Computed values

Task: estimate the r2SCAN+U result for AlTaVO6 in No. 102.
Answer: total magnetic moment per atom 0.00 μ_B/atom